Relaxed structures from a DFT study of interstitial H near the interface of amorphous La2O3 on amorphous HfO2

They can include metastable forms and reference structures, such as a clean host or a free molecule. Learned potentials proposed many of the starting structures, and made any amorphous part.

A periodic cell (HHf40La36O134, charge +1), relaxed in r2SCAN:
211
Lattice="11 0 0 0 11 0 0 0 24.8596" pbc="T T T"
La 2.001 9.174 0.098
La 1.245 4.7 0.328
O 4.453 6.17 0.299
O 8.302 2.169 0.367
Hf 9.69 7.123 0.356
O 0.613 7.362 0.861
La 7.632 10.558 0.924
O 0.736 10.827 0.896
La 4.384 1.954 1.111
O 0.33 3.032 1.512
La 7.604 4.362 1.475
O 8.904 8.53 1.467
O 5.931 8.585 1.582
O 9.523 5.642 1.738
O 2.918 8.548 2.064
O 6.024 0.615 2.262
O 3.709 3.821 2.365
La 4.052 6.027 2.841
La 0.759 0.811 2.983
O 6.388 5.727 3.054
O 3.256 0.848 3.155
La 4.573 9.798 3.229
La 0.785 7.988 3.308
O 9.488 0.157 3.419
La 7.713 7.719 3.43
O 8.162 3.474 3.55
La 10.6 4.301 3.689
O 1.586 5.905 3.788
La 7.559 1.235 4.032
La 3.449 2.803 4.534
O 9.749 7.843 4.493
O 6.621 9.439 4.513
O 1.109 10.028 4.492
O 0.962 2.604 4.557
O 4.283 4.954 5.046
O 3.886 8.225 4.999
O 5.76 2.268 5.293
La 6.615 4.526 5.291
La 9.885 10.089 5.683
O 7.328 6.688 5.822
O 9.989 4.392 5.879
O 8.496 0.935 6.224
La 2.682 10.531 6.227
La 2.593 6.432 6.282
La 5.679 8.258 6.548
O 0.672 7.67 6.564
La 9.596 6.578 6.659
O 2.803 1.97 6.769
La 0.436 2.66 6.915
O 5.116 10.507 7.136
O 0.583 10.937 7.187
La 6.589 1.271 7.444
O 1.646 4.599 7.638
O 9.147 8.842 7.657
O 6.46 3.628 7.872
O 4.331 5.92 7.853
O 3.084 8.805 7.853
La 3.928 3.561 8.185
La 0.678 8.931 8.523
O 9.511 5.96 9.017
O 5.908 8.131 9.122
O 0.298 2.516 9.372
La 4.402 10.071 9.398
O 4.526 1.475 9.492
O 7.351 0.18 9.604
La 7.596 4.779 9.574
La 8.062 8.908 9.677
La 0.629 5.058 9.871
La 4.01 6.718 9.926
O 1.73 7.167 9.985
O 2.105 10.427 10.018
La 9.658 0.955 10.244
O 2.874 4.072 10.284
O 10.256 9.624 10.417
La 2.108 1.57 10.579
O 8.469 2.978 10.566
O 5.78 4.128 11.178
La 6.209 1.801 11.298
O 3.936 8.678 11.584
La 1.329 8.891 11.746
O 8.072 5.515 12.013
O 0.059 1.453 12.205
O 7.559 9.256 12.199
O 3.801 1.579 12.294
O 4.408 5.95 12.308
O 10.837 7.122 12.317
O 8.43 1.011 12.402
O 0.975 4.688 12.36
La 3.19 3.946 12.66
La 9.396 3.298 12.883
Hf 6.31 5.072 12.906
La 8.72 7.483 13.083
Hf 4.259 7.724 13.3
O 1.948 10.662 13.318
O 7.064 3.161 13.398
O 5.94 0.625 13.599
O 2.268 7.529 13.575
Hf 7.789 10.636 13.586
O 6.249 7.12 13.663
Hf 0.806 6.173 13.77
Hf 3.817 0.308 13.924
Hf 0.276 0.573 14.015
O 9.831 10.023 14.045
O 1.704 2.224 14.439
O 4.484 9.443 14.449
O 5.153 4.373 14.485
O 10.517 4.706 14.629
H 2.672 2.205 14.724
O 2.32 4.975 14.813
O 10.238 2.114 14.894
O 7.894 5.807 14.919
O 4.106 1.986 14.991
O 10.365 7.345 15.016
Hf 6.257 2.262 15.065
O 7.666 8.992 15.324
O 7.789 0.714 15.478
O 4.429 7.056 15.467
Hf 6.531 7.116 15.743
Hf 0.887 3.595 15.774
O 2.865 10.851 15.946
Hf 9.754 9.047 16.035
O 7.932 3.168 16.089
Hf 4.01 4.833 16.097
O 0.041 10.929 16.132
Hf 9.468 5.67 16.172
Hf 3.906 9.003 16.395
O 5.428 0.496 16.472
Hf 9.323 1.5 16.771
O 2.711 3.354 16.752
O 0.453 5.605 16.85
O 5.308 3.136 16.882
O 8.71 7.331 17.049
Hf 6.864 10.322 17.028
O 5.77 8.55 17.125
Hf 3.761 1.564 17.194
O 5.927 5.62 17.198
O 2.211 8.319 17.172
O 10.711 2.978 17.286
O 8.834 10.433 17.437
O 3.352 6.001 17.633
Hf 1.476 10.319 17.556
O 10.856 8.959 17.738
Hf 7.057 3.717 17.832
O 8.722 4.945 17.969
O 1.871 1.307 18.087
O 7.839 1.804 18.201
O 3.601 10.261 18.202
Hf 1.44 6.513 18.321
O 10.121 1.048 18.996
O 1.469 4.509 19.043
Hf 4.837 6.234 18.974
O 6.293 10.3 18.974
O 4.611 1.683 19.151
Hf 0.63 2.63 19.172
Hf 8.889 6.504 19.233
O 8.515 8.486 19.279
Hf 9.882 9.998 19.33
O 6.851 6.507 19.634
O 10.87 6.92 19.633
O 0.958 10.297 19.572
O 7.048 3.442 19.838
O 4.47 4.539 19.838
Hf 4.504 10.771 19.933
O 2.755 6.625 20.093
O 4.8 7.949 20.062
Hf 6.706 8.612 20.165
Hf 8.451 1.863 20.329
O 9.98 3.269 20.306
Hf 5.287 2.834 20.792
O 8.544 10.779 20.789
O 1.764 2.606 20.862
Hf 2.465 4.671 20.868
O 3.184 9.639 21.142
O 10.373 9.098 21.248
O 9.08 5.845 21.287
O 5.779 9.961 21.401
O 0.664 5.205 21.508
Hf 1.256 9.931 21.484
O 6.746 1.681 21.618
O 4.154 1.045 21.658
Hf 3.643 7.638 21.85
O 7.588 7.938 21.817
O 3.776 3.494 22.043
Hf 10.845 7.017 21.957
Hf 10.137 4.027 22.283
O 6.157 4.231 22.312
O 9.112 2.194 22.411
O 1.57 8.107 22.433
Hf 7.383 5.939 22.522
Hf 8.599 9.569 22.54
O 3.012 5.839 22.607
O 1.117 0.428 22.694
O 5.406 6.677 22.684
Hf 2.516 2.003 22.824
Hf 5.028 10.71 23.128
O 0.676 3.126 23.367
O 8.43 4.392 23.443
O 9.73 8.084 23.382
Hf 7.29 2.563 23.492
Hf 4.545 4.765 23.63
O 4.141 8.816 23.642
O 10.633 5.745 23.664
O 6.728 9.439 23.837
O 9.107 10.734 23.972
O 3.393 0.567 24.136
O 6.085 0.991 24.192
O 3.101 3.384 24.377
O 7.447 6.627 24.465
La 10.506 1.436 24.58
Hf 5.715 7.753 24.659
O 5.879 3.63 24.781

A periodic cell (HHf40La36O134, net moment 1 μB), relaxed in r2SCAN:
211
Lattice="11 0 0 0 11 0 0 0 24.8596" pbc="T T T"
O 4.382 6.226 0.307
Hf 9.609 7.138 0.285
O 8.246 2.252 0.427
La 1.166 4.84 0.418
O 0.522 7.502 0.734
La 7.62 10.563 0.907
O 0.615 10.88 0.908
La 4.443 1.989 1.123
O 0.331 3.021 1.546
La 7.484 4.441 1.508
O 8.865 8.524 1.456
O 9.518 5.593 1.606
O 5.901 8.604 1.572
O 2.831 8.717 1.973
O 6.037 0.584 2.293
O 4.188 3.787 2.505
La 4.048 6.059 2.863
La 0.791 0.804 2.984
O 1.527 5.739 3.013
O 6.402 5.822 3.117
La 0.785 7.974 3.126
O 3.261 0.875 3.161
La 4.536 9.803 3.178
O 9.494 0.164 3.442
La 7.727 7.767 3.438
O 8.11 3.519 3.562
La 10.576 4.25 3.599
La 7.563 1.251 4.033
O 9.809 7.78 4.435
O 1.01 2.613 4.542
O 1.127 9.981 4.464
La 3.488 2.803 4.556
O 6.651 9.469 4.55
O 3.947 8.102 4.872
O 4.196 5.007 5.106
O 5.777 2.285 5.328
La 6.563 4.555 5.288
La 9.907 10.061 5.645
O 10.084 4.383 5.845
O 7.35 6.682 5.84
O 8.522 0.91 6.215
La 2.675 10.526 6.2
La 2.721 6.481 6.518
La 5.721 8.288 6.487
La 9.635 6.53 6.637
O 0.704 7.574 6.579
O 2.833 1.921 6.78
La 0.477 2.674 6.896
O 5.117 10.478 7.129
O 0.598 10.872 7.165
La 6.609 1.238 7.437
O 9.189 8.82 7.646
O 1.72 4.55 7.69
O 3.106 8.723 7.723
O 6.478 3.552 7.932
O 4.41 5.794 7.982
La 3.944 3.472 8.263
La 0.666 8.884 8.509
O 9.617 5.896 8.975
O 5.937 8.085 9.106
O 0.373 2.446 9.328
La 4.403 9.955 9.375
O 4.55 1.382 9.521
O 7.403 0.189 9.566
La 7.659 4.781 9.565
La 8.064 8.914 9.654
La 0.669 4.979 9.917
O 1.835 7.041 9.931
O 2.135 10.308 9.957
La 4.135 6.53 10.091
La 9.68 0.951 10.198
O 2.869 3.988 10.417
O 10.26 9.523 10.435
La 2.148 1.47 10.586
O 8.627 3.033 10.596
O 5.823 4.178 11.142
La 6.24 1.834 11.285
O 3.967 8.514 11.544
La 1.385 8.702 11.7
O 7.997 5.684 11.863
O 0.108 1.421 12.076
O 7.501 9.314 12.18
O 8.442 0.995 12.337
O 3.85 1.652 12.276
O 10.874 6.955 12.326
O 0.894 4.533 12.549
O 4.409 5.867 12.473
La 9.561 3.279 12.901
La 3.141 3.853 12.859
Hf 6.363 5.112 12.912
La 8.765 7.529 12.978
O 1.989 10.558 13.113
O 7.167 3.231 13.349
Hf 4.27 7.727 13.359
O 5.976 0.694 13.568
O 2.274 7.405 13.575
Hf 7.774 10.664 13.56
O 6.282 7.169 13.677
Hf 0.306 0.45 13.84
Hf 3.717 0.462 13.939
Hf 0.791 6.077 13.91
O 9.825 9.894 13.93
O 1.882 1.881 14.224
O 4.383 9.532 14.356
O 10.059 1.835 14.612
O 5.275 4.38 14.582
O 7.922 5.738 14.772
Hf 6.351 2.316 14.987
O 10.316 7.225 14.965
O 4.328 2.015 15.06
H 1.976 2.2 15.126
O 10.818 4.577 15.1
O 2.353 5.082 15.06
O 7.695 9.017 15.304
O 4.507 7.152 15.499
O 7.727 0.762 15.578
Hf 6.661 7.127 15.76
O 2.865 0.011 15.93
Hf 9.771 8.968 15.892
O 0.099 10.846 15.935
O 8.298 3.328 16.083
Hf 4.13 5.07 16.086
Hf 9.332 5.393 16.154
O 5.339 0.059 16.449
Hf 4.097 9.235 16.366
Hf 9.561 1.418 16.533
O 3.125 3.414 16.873
Hf 1.251 4.284 16.872
O 8.527 7.166 16.939
O 5.777 2.722 16.97
O 2.328 8.516 16.987
Hf 6.988 10.262 17.109
Hf 3.939 1.526 17.191
O 5.865 5.609 17.208
O 5.885 8.505 17.194
O 10.95 2.782 17.28
O 0.289 6.006 17.279
O 9.014 10.438 17.371
O 10.896 8.746 17.526
Hf 1.499 10.415 17.472
O 3.149 6.077 17.647
Hf 7.368 3.433 17.938
O 8.793 4.889 18.1
O 2.001 1.271 18.197
O 3.634 10.335 18.211
O 8.449 1.776 18.345
Hf 1.373 7.323 18.389
O 1.498 4.177 18.926
Hf 4.774 6.275 18.925
O 6.269 10.42 18.981
O 8.383 8.548 19.073
O 4.633 1.74 19.204
Hf 8.804 6.55 19.197
Hf 10.024 9.772 19.238
Hf 0.598 2.32 19.346
O 1.182 9.459 19.361
O 6.784 6.553 19.621
O 10.684 7.241 19.715
O 7.049 3.273 19.899
O 4.412 4.617 19.855
O 4.715 7.999 20.027
Hf 4.45 10.848 19.966
O 2.569 6.75 20.058
Hf 6.647 8.685 20.113
O 10.856 0.536 20.187
O 9.959 3.144 20.336
Hf 8.427 1.733 20.573
O 8.393 10.674 20.703
Hf 5.239 2.885 20.849
Hf 2.381 4.706 20.763
O 1.758 2.621 20.957
O 9.014 5.853 21.234
O 3.101 9.825 21.18
O 0.569 5.26 21.336
O 10.312 9.187 21.313
Hf 1.114 10.173 21.347
O 5.698 9.987 21.399
O 4.149 1.163 21.715
O 7.539 7.978 21.735
O 6.691 1.677 21.757
Hf 3.538 7.765 21.809
Hf 10.829 7.12 21.921
O 3.693 3.605 22.054
Hf 10.118 4.091 22.249
O 6.105 4.303 22.272
O 1.495 8.279 22.378
O 9.08 2.217 22.494
O 2.935 5.944 22.528
Hf 7.333 5.993 22.481
Hf 8.53 9.605 22.506
O 5.343 6.748 22.682
O 1.155 0.463 22.838
Hf 2.47 2.098 22.907
Hf 5.003 10.79 23.137
O 9.592 8.056 23.319
O 0.631 3.204 23.376
O 8.399 4.454 23.405
Hf 7.243 2.636 23.562
Hf 4.463 4.867 23.59
O 10.655 5.794 23.596
O 4.091 8.894 23.62
O 6.683 9.477 23.819
O 9.07 10.772 23.946
O 3.401 0.638 24.19
O 6.072 1.023 24.27
O 3.061 3.497 24.447
O 7.372 6.667 24.446
La 10.456 1.515 24.594
Hf 5.641 7.801 24.629
O 5.842 3.714 24.728
La 1.913 9.347 24.81

A periodic cell (HHf40La36O134, net moment 1 μB), relaxed in r2SCAN:
211
Lattice="11 0 0 0 11 0 0 0 24.8596" pbc="T T T"
La 1.97 9.157 0.077
La 1.191 4.674 0.334
O 4.391 6.175 0.256
Hf 9.662 7.102 0.324
O 8.263 2.177 0.365
O 0.58 7.354 0.84
La 7.589 10.538 0.919
O 0.706 10.804 0.881
La 4.344 1.954 1.085
O 8.863 8.489 1.45
O 0.303 2.988 1.51
La 7.566 4.367 1.462
O 5.889 8.583 1.559
O 9.527 5.585 1.672
O 2.879 8.532 2.06
O 5.982 0.609 2.252
O 3.636 3.817 2.332
La 3.995 6.011 2.809
La 0.72 0.798 2.969
O 6.339 5.727 3.032
O 3.217 0.838 3.123
La 4.529 9.794 3.224
La 0.742 7.983 3.297
O 9.443 0.144 3.381
La 7.663 7.717 3.426
O 8.135 3.499 3.55
La 10.574 4.272 3.699
O 1.533 5.895 3.766
La 7.535 1.25 4
La 3.419 2.777 4.526
O 9.705 7.842 4.473
O 6.569 9.422 4.503
O 1.053 10.023 4.484
O 0.938 2.577 4.564
O 4.233 4.955 5.004
O 3.818 8.256 5.029
O 5.729 2.276 5.251
La 6.547 4.533 5.296
La 9.841 10.08 5.699
O 7.294 6.68 5.817
O 10.014 4.386 5.89
O 8.43 0.906 6.178
La 2.614 10.47 6.236
La 2.559 6.407 6.292
O 0.647 7.689 6.538
La 9.585 6.574 6.638
La 5.638 8.252 6.565
O 2.805 1.959 6.75
La 0.479 2.65 6.954
O 5.034 10.496 7.128
O 0.524 10.905 7.206
La 6.532 1.255 7.413
O 1.664 4.577 7.67
O 9.097 8.839 7.692
O 4.328 5.92 7.821
O 6.43 3.584 7.888
O 3.013 8.774 7.885
La 3.885 3.536 8.268
La 0.607 8.871 8.571
O 9.636 5.95 8.942
O 5.865 8.2 9.094
O 0.479 2.444 9.415
La 4.297 10.063 9.397
O 7.436 0.284 9.532
O 4.484 1.443 9.549
La 7.697 4.794 9.542
La 7.996 8.975 9.716
La 3.984 6.708 9.916
La 0.595 5.01 9.971
O 1.694 7.151 10.021
O 2.008 10.392 10.071
La 9.729 0.963 10.237
O 2.933 4.239 10.353
O 10.205 9.526 10.501
O 8.916 3.23 10.569
La 2.088 1.484 10.836
O 5.902 4.127 11.144
La 6.213 1.826 11.288
O 3.903 8.664 11.566
O 7.89 5.982 11.683
La 1.327 8.828 11.815
O 8.386 1.126 12.177
O 0.108 1.366 12.319
O 4.546 5.993 12.267
O 10.866 6.919 12.311
O 7.622 9.529 12.317
O 3.897 1.751 12.365
O 0.977 4.45 12.523
La 3.317 4.053 12.695
Hf 6.449 5.211 12.826
La 9.596 3.191 12.914
La 8.77 7.683 13.011
O 2.066 10.814 13.183
O 7.214 3.318 13.332
Hf 4.288 7.749 13.304
O 2.301 7.354 13.518
O 6.032 0.779 13.588
O 6.294 7.256 13.649
Hf 8.012 10.924 13.66
Hf 0.775 6.067 13.853
Hf 3.891 0.424 13.968
H 1.133 2.93 14.024
O 9.901 9.903 14.073
Hf 0.398 0.436 14.243
O 5.239 4.422 14.437
O 4.415 9.485 14.389
O 9.584 1.488 14.56
O 7.897 5.801 14.731
O 1.293 2.352 14.79
O 10.661 4.497 14.841
Hf 6.297 2.472 14.942
O 10.294 7.163 14.946
O 2.393 5.002 14.953
O 4.213 2.027 15.061
O 7.679 9.028 15.364
O 4.506 7.109 15.453
O 7.477 0.814 15.679
Hf 6.632 7.178 15.707
O 2.72 10.938 15.855
O 8.092 3.386 16.044
Hf 9.826 8.873 16.032
Hf 4.171 4.922 16.092
Hf 9.326 5.384 16.094
O 10.972 0.239 16.308
Hf 1.169 3.924 16.385
Hf 4.016 9.141 16.378
O 5.15 0.01 16.461
Hf 9.289 1.476 16.646
O 5.516 3.012 16.847
O 3.039 3.446 16.915
O 0.38 5.782 16.93
O 8.646 7.173 16.961
Hf 6.887 10.274 17.034
Hf 3.793 1.532 17.16
O 10.635 2.933 17.241
O 5.95 5.595 17.178
O 2.321 8.402 17.212
O 5.808 8.473 17.195
O 8.888 10.431 17.41
Hf 1.456 10.351 17.47
O 3.311 6.053 17.596
O 10.906 8.842 17.739
Hf 7.126 3.658 17.882
O 1.851 1.413 18.01
O 8.765 4.887 18.042
O 7.908 1.816 18.206
O 3.498 10.377 18.223
Hf 1.433 6.833 18.276
O 1.42 4.377 18.857
Hf 4.837 6.258 18.908
O 6.253 10.33 18.972
O 4.638 1.706 19.131
O 10.088 1.009 19.223
Hf 0.54 2.536 19.205
Hf 8.885 6.508 19.185
O 8.462 8.489 19.173
Hf 9.857 9.976 19.31
O 0.94 10.284 19.515
O 6.847 6.505 19.621
O 10.849 6.973 19.657
O 4.455 4.571 19.793
O 7.037 3.423 19.882
Hf 4.471 10.802 19.923
O 2.657 6.658 20.023
O 4.776 7.931 20.043
Hf 6.685 8.629 20.132
O 9.908 3.286 20.318
Hf 8.422 1.828 20.368
Hf 2.412 4.662 20.719
O 1.698 2.592 20.849
Hf 5.256 2.848 20.781
O 8.438 10.692 20.774
O 3.147 9.644 21.104
O 10.342 9.108 21.236
O 9.061 5.858 21.267
O 0.639 5.174 21.437
Hf 1.223 9.943 21.441
O 5.712 9.936 21.391
O 4.112 1.058 21.64
O 6.684 1.663 21.646
Hf 3.618 7.653 21.813
O 7.562 7.939 21.782
Hf 10.836 7.005 21.915
O 3.7 3.514 21.973
Hf 10.106 4.022 22.262
O 6.101 4.24 22.29
O 9.077 2.167 22.42
O 1.544 8.121 22.407
O 2.993 5.844 22.498
Hf 7.349 5.939 22.478
Hf 8.568 9.547 22.532
O 1.084 0.43 22.667
O 5.379 6.694 22.665
Hf 2.469 2.02 22.795
Hf 4.995 10.719 23.109
O 0.631 3.113 23.363
O 8.388 4.39 23.401
O 9.708 8.055 23.352
Hf 7.243 2.563 23.495
Hf 4.484 4.781 23.575
O 10.633 5.725 23.626
O 4.105 8.823 23.618
O 6.694 9.432 23.819
O 9.072 10.71 23.98
O 3.357 0.58 24.113
O 6.05 0.981 24.205
O 3.065 3.397 24.336
O 7.413 6.621 24.433
La 10.467 1.414 24.564
Hf 5.68 7.748 24.63
O 5.836 3.639 24.754

A periodic cell (HHf40La36O134, charge +1), relaxed in r2SCAN:
211
Lattice="11 0 0 0 11 0 0 0 24.8596" pbc="T T T"
La 1.974 9.2 0.09
O 4.388 6.176 0.308
Hf 9.602 7.102 0.309
O 8.248 2.169 0.406
La 1.159 4.772 0.481
O 0.513 7.445 0.791
La 7.612 10.532 0.915
O 0.681 10.838 0.861
La 4.389 1.92 1.115
O 0.309 2.954 1.535
La 7.488 4.382 1.523
O 8.835 8.484 1.456
O 9.511 5.55 1.613
O 5.896 8.57 1.601
O 2.861 8.561 2.059
O 6.008 0.551 2.27
O 4.083 3.732 2.465
La 4.03 6.008 2.872
La 0.757 0.745 2.978
O 1.496 5.651 3.037
O 3.237 0.811 3.144
O 6.379 5.765 3.104
La 0.77 7.884 3.233
La 4.546 9.764 3.231
O 9.46 0.124 3.406
La 7.696 7.721 3.452
O 8.102 3.475 3.575
La 10.545 4.173 3.633
La 7.531 1.209 4.032
O 9.773 7.753 4.446
La 3.457 2.757 4.55
O 6.633 9.445 4.549
O 1.098 9.937 4.46
O 0.978 2.532 4.553
O 3.937 8.079 4.924
O 4.172 4.958 5.099
O 5.747 2.25 5.312
La 6.536 4.517 5.321
La 9.875 10.042 5.655
O 7.331 6.654 5.839
O 10.096 4.36 5.862
O 8.485 0.877 6.198
La 2.651 10.5 6.207
La 2.707 6.462 6.522
O 0.691 7.575 6.546
La 5.715 8.266 6.531
La 9.621 6.511 6.641
O 2.822 1.91 6.794
La 0.485 2.647 6.926
O 5.092 10.473 7.125
O 0.573 10.856 7.158
La 6.588 1.23 7.443
O 1.726 4.542 7.707
O 9.16 8.802 7.657
O 3.071 8.725 7.75
O 6.477 3.558 7.888
O 4.421 5.817 7.973
La 3.937 3.478 8.275
La 0.64 8.871 8.512
O 9.632 5.881 8.96
O 5.91 8.132 9.1
O 0.372 2.436 9.36
La 4.371 9.993 9.378
O 4.554 1.403 9.529
La 7.664 4.786 9.55
O 7.419 0.225 9.584
La 8.044 8.927 9.677
La 0.655 4.988 9.934
O 1.816 7.064 9.944
O 2.095 10.339 9.963
La 4.119 6.585 10.072
La 9.675 0.97 10.252
O 2.866 3.994 10.424
O 10.237 9.535 10.449
La 2.134 1.488 10.626
O 8.66 3.093 10.641
O 5.806 4.185 11.135
La 6.248 1.855 11.304
O 3.953 8.577 11.546
O 7.858 5.909 11.726
La 1.364 8.758 11.703
O 0.111 1.425 12.159
O 7.511 9.404 12.215
O 3.863 1.662 12.291
O 10.852 6.983 12.303
O 8.459 1.054 12.384
O 4.403 5.928 12.45
O 0.9 4.556 12.533
La 3.159 3.891 12.829
Hf 6.357 5.184 12.857
La 9.601 3.26 12.975
La 8.755 7.604 12.976
O 1.995 10.582 13.166
O 7.186 3.314 13.326
Hf 4.253 7.788 13.354
O 6.003 0.753 13.602
O 2.257 7.457 13.565
Hf 7.799 10.726 13.614
O 6.254 7.244 13.679
Hf 0.329 0.472 13.937
Hf 0.783 6.122 13.867
Hf 3.726 0.501 13.962
O 9.838 9.926 14.016
O 1.895 1.928 14.263
O 4.374 9.572 14.396
O 5.269 4.43 14.539
O 10.042 1.825 14.717
O 7.928 5.826 14.713
Hf 6.38 2.407 14.971
O 2.355 5.135 15.025
O 10.33 7.255 14.962
O 4.345 2.057 15.062
O 10.809 4.62 15.063
H 2.045 2.251 15.157
O 7.681 9.054 15.315
O 4.49 7.185 15.504
O 7.722 0.828 15.637
Hf 6.646 7.188 15.732
O 2.851 0.051 15.999
O 8.214 3.467 16.042
Hf 4.146 5.101 16.047
Hf 9.779 8.952 15.959
O 0.116 10.877 16.039
Hf 9.309 5.431 16.115
Hf 4.063 9.272 16.404
O 5.303 0.089 16.491
Hf 9.582 1.385 16.668
O 3.11 3.481 16.834
Hf 1.248 4.357 16.762
O 5.729 2.836 16.933
O 8.546 7.208 16.924
O 2.296 8.605 17.087
Hf 6.97 10.289 17.082
Hf 3.972 1.604 17.178
O 10.953 2.878 17.211
O 5.883 5.617 17.187
O 0.295 6.064 17.234
O 5.865 8.524 17.209
O 8.966 10.376 17.374
O 3.157 6.129 17.63
O 10.916 8.792 17.639
Hf 1.502 10.553 17.595
Hf 7.302 3.561 17.897
O 8.853 4.906 18.086
O 2.136 1.404 18.201
O 8.288 1.843 18.29
O 3.628 10.338 18.3
Hf 1.385 7.292 18.382
O 10.726 0.612 18.662
O 1.485 4.283 18.869
Hf 4.779 6.265 18.895
O 6.335 10.392 19.002
O 8.424 8.512 19.129
O 4.744 1.744 19.184
Hf 0.662 2.458 19.225
Hf 8.842 6.515 19.231
Hf 9.998 9.756 19.301
O 1.175 9.684 19.524
O 6.808 6.514 19.569
O 4.396 4.617 19.831
O 10.728 7.237 19.758
O 7.04 3.411 19.886
Hf 4.548 10.867 19.97
O 2.566 6.753 20.082
O 4.742 7.935 20.063
Hf 6.646 8.613 20.088
O 10.015 3.019 20.335
Hf 8.355 1.819 20.492
O 8.636 10.808 20.666
Hf 5.247 2.91 20.831
Hf 2.391 4.713 20.766
O 1.769 2.632 20.89
O 9.032 5.797 21.24
O 0.563 5.213 21.347
O 3.281 9.738 21.305
O 10.366 9.223 21.354
O 5.853 9.991 21.404
Hf 1.307 9.927 21.507
O 4.164 1.134 21.676
O 6.687 1.694 21.694
O 7.572 7.933 21.706
Hf 3.634 7.654 21.866
O 3.699 3.573 22.035
Hf 10.813 7.054 21.955
Hf 10.128 4.033 22.282
O 6.108 4.279 22.304
O 9.053 2.202 22.47
O 2.957 5.87 22.534
Hf 7.354 5.952 22.51
O 1.542 8.153 22.479
Hf 8.526 9.595 22.488
O 1.09 0.499 22.616
O 5.371 6.711 22.691
Hf 2.476 2.064 22.846
Hf 4.975 10.702 23.114
O 9.566 8.02 23.315
O 0.634 3.154 23.371
O 8.407 4.413 23.427
Hf 7.239 2.58 23.559
Hf 4.47 4.792 23.633
O 10.656 5.753 23.61
O 4.115 8.813 23.672
O 6.694 9.411 23.83
O 9.071 10.72 23.937
O 3.342 0.573 24.112
O 6.043 0.964 24.211
O 3.059 3.436 24.424
O 7.386 6.609 24.468
La 10.469 1.449 24.574
Hf 5.674 7.753 24.674
O 5.84 3.643 24.751
